DFT results

rev-vdW-DF2 run on CH3C(CH)CH3 surface species on a Mo5Si3(110) slab with silicon termination finished: net charge of the adsorbed species by Bader analysis = -1.53 e, Δφ on adsorption at 1.01 nm² per adsorbate = -0.36 eV, highest adsorbate normal-mode frequency (harmonic approximation) = 2993 1/cm